| formula | case | theory | remark | result |
|---|---|---|---|---|
| Ru(0001) (clean surface) | reaction Ru(tmm)(CO)3 → Ru(tmm)(CO)2* + CO* (Ru(tmm)(CO)3 = tricarbonyl(trimethylenemethane)ruthenium) at a full inhibitor layer of (3-aminopropyl)triethoxysilane (bound by APTES → SiC9H22NO3* + ½ H2; 1.3 per nm²), 1.57 nm² of surface per supercell | r2SCAN+rVV10 | not checked against measurements; the inhibitors move aside, over an unknown barrier; the top may be a constrained point on the way into the layer | transition-state level, with the zero of energy at the separated reactants -0.32 eV; shift of the transition-state energy by the inhibitor, inhibited less uninhibited surface, each at its best site 3.62 eV |
| (3 NH2 + 1 NH3) per 4 top Al atoms on AlN(0001) | reaction Mo(PhEt)2 → Mo(PhEt)* + PhEt (Mo(PhEt)2 = bis(ethylbenzene)molybdenum), 1.00 nm² of surface per supercell | HSE06-D3(BJ)//r2SCAN+rVV10 | r2SCAN+rVV10 missed its lab check on barriers; a higher saddle may lie on the way; a lower path may exist; a structure isn't fully relaxed; an unconfirmed saddle; the polar slab has an unscreened field | transition-state level, with the zero of energy at the separated reactants 1.17 eV |
| amorphous Al2O3 with 7.2 OH/nm² | reaction O-H* + MoF6 → O-MoF5* + HF at a full inhibitor layer of ethanol (bound by EtOH + OH* → C2H5O* + H2O; 5.4 per nm²), less one molecule per cell,, 1.11 nm² periodic slab, gas held at 10 Pa | transition-state theory on r2SCAN+rVV10 | not checked against measurements; one patch of a glass that a learned potential made; the slab has a lower form; with estimated vibrations | log10 of the pre-exponential factor for the reaction from the adsorbed state in s⁻¹ at 400 °C 13.8 |
| methylated a-SiO2 representing SiOCH, with surface densities of 2.8 nm⁻² for Si-CH3 and 1.4 nm⁻² for OH | reaction O-[C3H9Si]* + Cu(hfac)2 → O-Cu(hfac)* + [C3H9Si]hfac (Cu(hfac)2 = bis(hexafluoroacetylacetonato)copper) at a full inhibitor layer of (dimethylamino)trimethylsilane (bound by SiMe3(NMe2) + H* → SiC3H9* + C2H7N; 0.7 per nm²), 1.45 nm² of surface per supercell | optB88-vdW//r2SCAN+rVV10 | not checked against measurements; an unconfirmed saddle; crowded by its periodic images; one patch of a glass that a learned potential made; the slab may have a lower form | activation barrier from the adsorbed state 2.07 eV |
| W(110) (clean surface) | reaction HfCl4 → HfCl3* + Cl* at a full inhibitor layer of (tert-butyl)(dimethylamino)dimethylsilane (bound by SiMe2(tBu)(NMe2) → SiC8H20N* + ½ H2; 2.0 per nm²), 1.48 nm² periodic slab, gas held at 10 Pa | transition-state theory on optB88-vdW//r2SCAN+rVV10 | not checked against measurements; from a constrained structure, not a true saddle; the inhibitors move aside, over an unknown barrier; the top may be a constrained point on the way into the layer; with estimated vibrations | log10(net TOF / s⁻¹) at 150 °C, without competing reactions -13.7; log10(net TOF / s⁻¹) at 250 °C, without competing reactions -11.2; log10(net TOF / s⁻¹) at 350 °C, without competing reactions -9.7 |
| bare TiN(100) slab | Co(CO)3(NO) adsorbed on a full inhibitor layer of butanethiol (bound by BuSH → C4H9S* + ½ H2; 5.6 per nm²), 1.78 nm² periodic slab, gas held at 10 Pa | transition-state theory on rev-vdW-DF2//r2SCAN+rVV10 | not checked against measurements; its electronic state is in doubt; the reference layer relaxed to a lower form; with estimated vibrations | common logarithm of the fraction of sites occupied by the intact molecule at equilibrium at 250 °C, disregarding reactions -11.4 |
| amorphous TiO2 with 4.1 OH per nm², carrying the product of Ru(acac)2(CO)2 → Ru(acac)2(CO)* + CO | reaction Ru(acac)2(CO)* + H2 → RuH(acac)(CO)* + Hacac, 1.46 nm² periodic slab, gas held at 10 Pa | transition-state theory on rev-vdW-DF2//r2SCAN+rVV10 | not checked against measurements; one patch of a glass that a learned potential made | log10(net TOF / s⁻¹) at 150 °C, without competing reactions -9.4; log10(net TOF / s⁻¹) at 250 °C, without competing reactions -7.3; log10(net TOF / s⁻¹) at 350 °C, without competing reactions -5.9; log10(net TOF / s⁻¹) at 450 °C, without competing reactions -4.8 |
| bare Pt(111) | tricarbonyl(trimethylenemethane)ruthenium adsorbed on a full inhibitor layer of butylphosphonic acid (bound by BuPO3H2 → PC4H10O3* + ½ H2; 4.8 per nm²), less one molecule per cell,, 1.67 nm² cell | transition-state theory on r2SCAN+rVV10 | not checked against measurements; the reference layer relaxed to a lower form; with estimated vibrations | Arrhenius activation energy of molecular desorption at 250 °C 0.65 eV; log10 of the pre-exponential factor for molecular desorption in s⁻¹ at 250 °C 17.6; lg(k_des/s⁻¹), molecular desorption, T = 150 °C 9.7; lg(k_des/s⁻¹), molecular desorption, T = 250 °C 11.3; lg(k_des/s⁻¹), molecular desorption, T = 350 °C 12.3 |
| amorphous WO3 surface bearing 4.1 OH groups per square nanometer, a model of the native oxide on W metal | reaction O-H* + Mo(NMe2)4 → O-Mo(NMe2)3* + HNMe2 (Mo(NMe2)4 = tetrakis(dimethylamido)molybdenum), 1.46 nm² of surface per supercell | r2SCAN+rVV10 | one patch of a glass that a learned potential made | Bader charge of the reacting H atom at the transition state 0.62 e; Bader charge of the reacting Mo atom at the transition state 2.18 e; Bader charge of the reacting N atom at the transition state -1.17 e |
| Cu(111) (clean surface) | reaction [C6H6N]* + TiBr4 → Br* + [C6H6N]TiBr3 at a full inhibitor layer of aniline (bound by aniline → C6H6N* + ½ H2; 5.4 per nm²), less one molecule per cell,, 1.48 nm² of surface per supercell | rev-vdW-DF2//r2SCAN+rVV10 | not checked against measurements; a lower path may exist; from a constrained structure, not a true saddle; the top may be a constrained point on the way into the layer | transition-state level, with the zero of energy at the separated reactants 1.19 eV; activation barrier from the adsorbed state 1.59 eV |
| hydroxylated m-HfO2(-111) (2.3 terminal OH/nm², 2.3 bridging OH/nm²) | MoO2Cl2 adsorbed on a full inhibitor layer of butanethiol (bound by BuSH + OH* → C4H9S* + H2O; 3.8 per nm²), less one molecule per cell,, 1.31 nm² periodic slab, gas held at 10 Pa | transition-state theory on rev-vdW-DF2//r2SCAN+rVV10 | not checked against measurements; with estimated vibrations | common logarithm of the fraction of sites occupied by the intact molecule at equilibrium at 400 °C, disregarding reactions -1.7 |
| β-Si3N4(0001) functionalized with Si-H (6.0 nm⁻²) and NH (6.0 nm⁻²) | reaction Si-H* + MoCl5 → Si-MoCl4* + HCl, 1.50 nm² of surface per supercell | optB88-vdW//r2SCAN+rVV10 | not checked against measurements | reaction energy from the separated reactants to the separated products 0.24 eV |
| bare Co(0001) | reaction MoCl5 → MoCl4* + Cl* at a full inhibitor layer of butanal (bound by butanal → C4H7O* + ½ H2; 6.1 per nm²), 1.47 nm² cell | r2SCAN+rVV10 | not checked against measurements; a product has no bond to the surface, and might desorb; the inhibitors move aside, over an unknown barrier | ΔE_rxn (separated reactants → adsorbed products) -0.84 eV |
| pristine C54-TiSi2(001) | reaction [C5H7O2]* + Hf(NMe2)4 → NMe2* + [C5H7O2]Hf(NMe2)3* (Hf(NMe2)4 = tetrakis(dimethylamido)hafnium) at a full inhibitor layer of acetylacetone (enol) (bound by Hacac → C5H7O2* + H*; 2.6 per nm²), 1.57 nm² periodic slab, gas held at 10 Pa | transition-state theory on optB88-vdW//r2SCAN+rVV10 | not checked against measurements; from a constrained structure, not a true saddle; other bonds change too; the product can fall back, so it assumes a further step that takes 1 s; the slab has a lower form; with estimated vibrations | log10(net TOF / s⁻¹) at 150 °C, without competing reactions -20.6 |
| a-Ta2O5/O-Mo(PhEt)(PhEt·H)* with 4.7 OH nm⁻², formed via O-H* + Mo(PhEt)2 → O-Mo(PhEt)(PhEt·H)* | H2 adsorbed, 1.27 nm² periodic slab, gas held at 10 Pa | transition-state theory on rev-vdW-DF2//r2SCAN+rVV10 | not checked against measurements; includes a rearrangement of the surface; one patch of a glass that a learned potential made; the precursor's own reaction is doubtful; the slab has a lower form | common logarithm of the fraction of sites occupied by the intact molecule at equilibrium at 250 °C, disregarding reactions -5.7 |
| Si(100)-(2×1), with one H on each dimer atom, carrying the product of Si-H* + Ru(tmm)(CO)3 → Si-Ru(CO)3(tmm·H)* | reaction Ru(CO)3(tmm·H)* + H2 → RuH(CO)3* + tmm·H2, 1.18 nm² periodic slab, gas held at 10 Pa | transition-state theory on r2SCAN+rVV10 | not checked against measurements; the precursor's own reaction is doubtful | Arrhenius activation energy at 250 °C, relative to the adsorbed state 1.18 eV; log10 of the pre-exponential factor for the reaction from the adsorbed state in s⁻¹ at 250 °C 10.2; log10[k(250 °C)/s⁻¹] for the adsorbed precursor state reacting -1.1; log k_b (base 10, backward reaction, s⁻¹) at 250 °C -1.1; Arrhenius activation energy for desorption of the gaseous product at 250 °C 1.08 eV; log10 of the pre-exponential factor for product desorption in s⁻¹ at 250 °C 17.8 |
| Mo(110) (clean surface) | reaction Mo(CO)6 → Mo(CO)5* + CO* at a full inhibitor layer of N,N-dimethylaniline (bound by PhNMe2 → C8H10N* + ½ H2; 2.0 per nm²), 1.54 nm² of surface per supercell | rev-vdW-DF2//r2SCAN+rVV10 | not checked against measurements; from a constrained structure, not a true saddle | transition-state level, with the zero of energy at the separated reactants 0.04 eV; activation barrier from the adsorbed state 0.54 eV; shift of the transition-state energy by the inhibitor, inhibited less uninhibited surface, each at its best site 4.67 eV |
| amorphous MoO3 with 4.1 OH per nm² (a model of molybdenum's native oxide) | reaction [C2H3O2]* + MoCl5 → Cl* + [C2H3O2]MoCl4* at a full inhibitor layer of acetic acid (bound by AcOH + OH* → C2H3O2* + H2O; 4.1 per nm²), 1.46 nm² cell, gas at 10 Pa | transition-state theory on HSE06-D3(BJ)//r2SCAN+rVV10 | not checked against measurements; a structure isn't fully relaxed; from a constrained structure, not a true saddle; one patch of a glass that a learned potential made; the product can fall back, so it assumes a further step that takes 1 s; the reference layer relaxed to a lower form; with estimated vibrations | log10(net TOF / s⁻¹) at 250 °C, without competing reactions -5.5; log10(net TOF / s⁻¹) at 400 °C, without competing reactions -7.3; log10(net TOF / s⁻¹) at 550 °C, without competing reactions -8.4 |
| Si0.5Ge0.5(100)-(2×1), with one H on each dimer atom | reaction GeCl4 → GeCl3* + Cl*, 1.22 nm² cell, gas at 10 Pa | transition-state theory on optB88-vdW//r2SCAN+rVV10 | r2SCAN+rVV10 missed its lab check on sticking probabilities; one random arrangement of the alloy; other bonds change too; with estimated vibrations | log10(net TOF / s⁻¹) at 150 °C, without competing reactions -11.4; log10(net TOF / s⁻¹) at 250 °C, without competing reactions -9.1; log10(net TOF / s⁻¹) at 350 °C, without competing reactions -7.5; log10(net TOF / s⁻¹) at 450 °C, without competing reactions -6.7 |
| wz-CoO(0001) with 5.7 bridging OH nm⁻², as a model of the native oxide on cobalt | reaction Ru(EtCp)2 → C14H17Ru* + H* (by C-H scission, and then H2O leaves to the gas; Ru(EtCp)2 = bis(ethylcyclopentadienyl)ruthenium) at a full inhibitor layer of (dimethylamino)trimethylsilane (bound by SiMe3(NMe2) + H* → SiC3H9* + C2H7N; 2.8 per nm²), 1.40 nm² periodic slab, gas held at 10 Pa | transition-state theory on rev-vdW-DF2//r2SCAN+rVV10 | not checked against measurements; from a constrained structure, not a true saddle; the highest top is that of the by-product's leaving; the true top may be higher; this method nearly closes the oxide's gap; with estimated vibrations | Arrhenius activation energy at 250 °C, relative to the adsorbed state 2.77 eV; log10[k(250 °C)/s⁻¹] for the adsorbed precursor state reacting -13.5; decadic logarithm of the reaction probability per incident molecule at 250 °C -27.5 |
| pristine Si–Co–Si trilayer-terminated CoSi2(111) | reaction [C4H9S]* + HfCl4 → Cl* + [C4H9S]HfCl3 at a full inhibitor layer of butanethiol (bound by BuSH → C4H9S* + H*; 3.6 per nm²), less one molecule per cell,, 1.10 nm² of surface per supercell | r2SCAN+rVV10 | - | reacting Hf-S distance at the transition state 2.93 Å; reacting Hf-Cl distance at the transition state 3.41 Å; reacting Cl-Co distance at the transition state 3.44 Å |